Calculated properties

1. (001)-oriented stannite-type copper magnesium tin sulfide surface: DFT-r2SCAN surface energy 0.36 J m⁻²
2. (11-3)-oriented Ca3MoO6 surface (space group P21/c, no. 14): DFT-r2SCAN surface energy 1.06 J m⁻²
3. (103)-oriented SbAsSe3 surface (space group Pnma, no. 62): r2SCAN+rVV10 surface energy 0.24 J m⁻²
4. (100)-oriented Sc4As3S surface (space group Pm-3m, no. 221): DFT-r2SCAN surface energy 0.71 J m⁻²
5. (010)-oriented Y3CuO surface (space group Cmcm, no. 63): DFT-r2SCAN surface energy 1.12 J m⁻²
6. Mg2Sn3O8 (space group P63mc), (10-10) surface: DFT-r2SCAN surface energy 1.46 J m⁻²
7. (010)-oriented LaGaSe2 surface (space group Pm, no. 6): r2SCAN+rVV10 surface energy 0.81 J m⁻²
8. (121)-oriented YScSe3 surface (space group Pnma, no. 62): DFT-r2SCAN surface energy 0.61 J m⁻²
9. (110)-oriented Co2ZnSi surface (space group Fm-3m, no. 225): DFT-r2SCAN surface energy 1.81 J m⁻²
10. Cu2HgSiTe3Se (space group Cm), (11-1) surface: DFT-r2SCAN surface energy 0.35 J m⁻²
11. (11-23)-oriented TiNb4Mo3 surface (space group R-3m, no. 166): DFT-PBEsol surface energy 2.87 J m⁻²
12. (121)-oriented Ag2BeSiTe4 surface (space group I-4, no. 82): r2SCAN+rVV10 surface energy 0.50 J m⁻²
13. (100)-oriented Mg2CdZn2Te5 surface (space group I-4m2, no. 119): r2SCAN+rVV10 surface energy 0.43 J m⁻²
14. (110)-oriented Ga4SnSb2Se surface (space group I-4, no. 82): DFT-r2SCAN surface energy 0.67 J m⁻²
15. HgCdSeS (space group R3m), (01-15) surface: DFT-r2SCAN (remark: may be polar) surface energy 0.42 J m⁻²
16. (221)-oriented Li2CuSb surface (space group F-43m, no. 216): DFT-r2SCAN (remark: may be polar) surface energy 0.59 J m⁻²
17. (001)-oriented PbAu2F8 surface (space group P-1, no. 2): r2SCAN+rVV10 surface energy 0.37 J m⁻²
18. (11-20)-oriented ZnGaPS surface (space group R3m, no. 160): r2SCAN+rVV10 surface energy 0.87 J m⁻²
19. (110)-oriented Hf3TaRu4 surface (space group P4/mmm, no. 123): DFT-r2SCAN surface energy 2.31 J m⁻²
20. (114)-oriented HgBeTe2 surface (space group I-42d, no. 122): DFT-r2SCAN surface energy 0.36 J m⁻²
21. CBTSe (BaCu2SnSe4) (space group P3121, no. 152), (10-14) face: DFT-r2SCAN surface energy 0.43 J m⁻²
22. tetrarooseveltite (bismuth arsenate), (112) face: DFT-r2SCAN surface energy 0.71 J m⁻²
23. LaPdCd2 (space group Cmcm), (131) surface: r2SCAN+rVV10 surface energy 1.22 J m⁻²
24. (311)-oriented Hf2TiO6 surface (space group C2/c, no. 15): DFT-r2SCAN surface energy 1.25 J m⁻²